amorphous phase of InGaZnO4, reaction In-O + HBr → In-Br + H-O of one molecule with one In-O bond, at one 2.09 Å bond picked for a low transition state, with the attacked In bonded to 5 O, and the leaving O to 1 Zn and 2 In at angles of 93° and 132° to the bond by PBE0-D3(BJ) on r2SCAN+rVV10 geometries (remark: a learned potential made the glass; the molecule falls apart with no barrier) → calculated product-state energy gap of the cell at the Gamma point 3.05 eV
amorphous phase of GeSe, reaction Ge-Se + NH3 → Ge-NH2 + H-Se of one molecule with one Ge-Se bond, at one 2.4 Å bond picked as typical, with the attacked Ge bonded to 2 Se and 2 Ge, and the leaving Se to 2 Ge at an angle of 96° to the bond by r2SCAN+rVV10 (remark: a learned potential made the glass) → calculated E_g(Γ) before the molecule arrives 0.94 eV, calculated zone-centre energy gap of the cell before the neighbouring molecule reacts 0.92 eV
amorphous phase of MgSiO3, reaction Si-O + HBr → Si-Br + H-O of one molecule with one Si-O bond, at one 1.61 Å bond picked as typical, with the attacked Si bonded to 4 O, and the leaving O to 1 Si and 2 Mg at angles of 112° and 125° to the bond by r2SCAN+rVV10 (remark: a learned potential made the glass) → calculated E_g(Γ) before the molecule arrives 3.96 eV
methyl-terminated OSG (SiCOH) with Me/Si ≈ 0.33 (Si30C10O55H30 cell), reaction Si-O + HBr → Si-Br + H-O of one molecule with one Si-O bond, at one 1.62 Å bond picked as typical, with the attacked Si bonded to 4 O, and the leaving O to 2 Si at an angle of 137° to the bond by PBE0-D3(BJ) on r2SCAN+rVV10 geometries (remark: the glass is a bond-switching model; the attacked bond doesn't fully break) → calculated zone-center band gap of the transition-state supercell 6.68 eV, calculated product-state energy gap of the cell at the Gamma point 6.63 eV
amorphous phase of SnO2, reaction Sn-O + CH3OH → Sn-OCH3 + H-O of one molecule with one Sn-O bond, at one 2.13 Å bond picked as typical, with the attacked Sn bonded to 6 O, and the leaving O to 3 Sn at angles of 99° and 105° to the bond by PBE0-D3(BJ) on r2SCAN+rVV10 geometries (remark: a learned potential made the glass) → calculated E_g(Γ) before the molecule arrives 3.08 eV
organosilicate glass (SiCOH) with CH2 as a quarter of its bridges (modelled as Si32C16O48H32), reaction Si-O + CH3OH → Si-OCH3 + H-O of one molecule with one Si-O bond, at one 1.62 Å bond picked as typical, with the attacked Si bonded to 4 O, and the leaving O to 2 Si at an angle of 128° to the bond by PBE0-D3(BJ) on r2SCAN+rVV10 geometries (remark: the glass is a bond-switching model) → calculated E_g(Γ) before the molecule arrives 7.13 eV, calculated zone-centre energy gap of the cell before the neighbouring molecule reacts 6.88 eV, calculated zone-center band gap of the transition-state supercell 7.04 eV, calculated product-state energy gap of the cell at the Gamma point 7.01 eV
normal-density amorphous SiO2 generated by bond switching, reaction Si-O + HCl → Si-Cl + H-O of one molecule with one Si-O bond, at one 1.61 Å bond picked as typical, with the attacked Si bonded to 4 O, and the leaving O to 2 Si at an angle of 146° to the bond by r2SCAN+rVV10 (remark: the glass is a bond-switching model; the attacked bond doesn't fully break) → calculated zone-center band gap of the transition-state supercell 5.43 eV, calculated product-state energy gap of the cell at the Gamma point 5.64 eV
amorphous ZnSnO3, reaction Zn-O + H2 → Zn-H + H-O of one molecule with one Zn-O bond, at one 2.07 Å bond picked as typical, with the attacked Zn bonded to 4 O, and the leaving O to 3 Zn and 1 Sn at angles of 80°, 109° and 125° to the bond by PBE0-D3(BJ) on r2SCAN+rVV10 geometries (remark: a learned potential made the glass) → calculated E_g(Γ) before the molecule arrives 3.16 eV, calculated zone-centre energy gap of the cell before the neighbouring molecule reacts 3.31 eV
amorphous phase of GeSe2, reaction Ge-Se + HBr → Ge-Br + H-Se of one molecule with one Ge-Se bond, at one 2.65 Å bond picked as typical, with the attacked Ge bonded to 3 Se, and the leaving Se to 3 Ge at angles of 97° and 105° to the bond by PBE0-D3(BJ) on r2SCAN+rVV10 geometries (remark: a learned potential made the glass; the attacked bond doesn't fully break) → calculated zone-center band gap of the transition-state supercell 2.29 eV, calculated product-state energy gap of the cell at the Gamma point 2.25 eV
amorphous La2Hf2O7, reaction Hf-O + H2O → Hf-OH + H-O of one molecule with one Hf-O bond, at one 2.03 Å bond picked for a low transition state, with the attacked Hf bonded to 6 O, and the leaving O to 1 Hf and 3 La at angles of 87°, 95° and 96° to the bond by PBE0-D3(BJ) on r2SCAN+rVV10 geometries (remark: a learned potential made the glass; the molecule falls apart with no barrier; the attacked bond doesn't fully break) → calculated product-state energy gap of the cell at the Gamma point 6.05 eV
amorphous phase of Si2N2O, reaction Si-O + CH3OH → Si-OCH3 + H-O of one molecule with one Si-O bond, at one 1.63 Å bond picked for a low transition state and for a low product, with the attacked Si bonded to 3 O and 1 N, and the leaving O to 2 Si at an angle of 120° to the bond by PBE0-D3(BJ) on r2SCAN+rVV10 geometries (remark: a learned potential made the glass) → calculated E_g(Γ) before the molecule arrives 5.91 eV, calculated zone-centre energy gap of the cell before the neighbouring molecule reacts 5.97 eV
amorphous phase of Zr2Al2O7, reaction Al-O + HCl → Al-Cl + H-O of one molecule with one Al-O bond, at one 1.83 Å bond picked as typical, with the attacked Al bonded to 4 O, and the leaving O to 3 Al and 1 Zr at angles of 92°, 101° and 110° to the bond by r2SCAN+rVV10 (remark: a learned potential made the glass; the molecule falls apart with no barrier; the attacked bond doesn't fully break) → calculated product-state energy gap of the cell at the Gamma point 3.69 eV
amorphous phase of ZrO2, reaction Zr-O + H2S → Zr-SH + H-O of one molecule with one Zr-O bond, at one 2.13 Å bond picked as typical, with the attacked Zr bonded to 7 O, and the leaving O to 3 Zr at angles of 123° and 127° to the bond by PBE0-D3(BJ) on r2SCAN+rVV10 geometries (remark: a learned potential made the glass) → calculated E_g(Γ) before the molecule arrives 5.95 eV
amorphous phase of CaMgSi2O6, reaction Ca-O + H2 → Ca-H + H-O of one molecule with one Ca-O bond, at one 2.47 Å bond picked as typical, with the attacked Ca bonded to 5 O, and the leaving O to 1 Si, 2 Mg and 1 Ca at angles of 92°, 97° and 117° to the bond by PBE0-D3(BJ) on r2SCAN+rVV10 geometries (remark: a learned potential made the glass) → calculated E_g(Γ) before the molecule arrives 6.69 eV, calculated zone-centre energy gap of the cell before the neighbouring molecule reacts 6.77 eV, calculated zone-center band gap of the transition-state supercell 4.63 eV, calculated product-state energy gap of the cell at the Gamma point 5.21 eV